Simulation summary

Formula & System & Functional & Remark & Quadrupole coupling C_Q of ¹⁷O [MHz] & Field-gradient asymmetry η \\
\hline
amorphous InGaZnO4 of low density (5.53 g/cm³) & O atom (bonded to 2 In, 1 Ga and 1 Zn; 2.46 Å from the defect) at an O vacancy holding two H (charge 0; as two H on metals; the missing O was bonded to 4 In; nearest metals In at 2.1 Å, In at 2.3 Å, In at 2.3 Å, In at 2.5 Å and Zn at 3.5 Å) & r2SCAN meta-GGA & such values missed their lab check; a learned potential made the glass; the structure isn't a minimum in HSE06 & 2.45 & 0.15 \\